scandium trialuminide (Al₃Sc) (Pm-3m, cubic) (L1_2 structure, at 2 GPa hydrostatic tension, uniaxial tension along [100], other stresses relaxed, stress and strain measured from the hydrostatically stretched state) was studied in r2SCAN, where its strain enthalpy (at 1% tensile strain) equals 1.0 meV/atom, its strain enthalpy (at 2.5% tensile strain) equals 6.0 meV/atom, its strain enthalpy (at 5% tensile strain) equals 22.7 meV/atom, its strain enthalpy (at 7.5% tensile strain) equals 48.1 meV/atom and its strain enthalpy (at 10% tensile strain) equals 80.0 meV/atom.
Within ωB97M-V//ωB97X-D3(BJ), the gas-phase dissociative ionization e⁻ + FeCpMe(CO)2 → FeCpMe(CO)⁺ + CO + 2 e⁻ (remark: not checked against measurements; a ground state's spin is unsure) is found to have a thermochemical threshold energy at 0 K of 8.26 eV.
One impact of a neutral 25 eV H atom on bare amorphous InGaZnO4 (incident along the normal, aimed at a point 0.1 Å from the highest In atom, on a line that passes 1.69 Å from O at the top and 0.10 Å from In 1.2 Å below the top, slab at 0 K) was studied in r²SCAN molecular dynamics (remark: not checked against measurements; the pseudopotentials make the closest collision's repulsion too high; one trajectory, not a mean; a learned potential made the glass), where its number of the slab's bonds left broken equals 0.00.
An O atom (bonded to 2 Ga and 2 Zn; 3.40 Å from the defect) at an O vacancy with one H 2.3 Å away (charge -1; as H on metal; the missing O was bonded to 2 Ga and 1 Zn; the metals nearest to the vacant site are Zn at 1.2 Å, Ga at 1.7 Å, Ga at 2.5 Å, Ga at 3.0 Å and Ga at 3.1 Å) in Ga-Zn-O in the amorphous phase (Ga:Zn at. ratio 2:1) was studied in r2SCAN (remark: not checked against measurements; a learned potential made the glass; metals trap two of the electrons; without the cell's charged background, about 0.2 eV higher per unit of positive charge; with the core hole its sign may differ), where its initial-state O 1s binding-energy shift (relative to its element's mean in the defect-free film) equals 0.01 eV and its initial-state O 1s binding-energy shift (relative to the same atom without the defect) equals 0.08 eV.